Simulation summary

Q: What does DFT (LDA) give for BaTa₂P₂ (I4/mmm, no. 139) (fixed BaV₂P₂ cell)?
A: The density of states N(E) averaged over approximately E_F ± 0.2 eV is 0.352 states/eV per atom.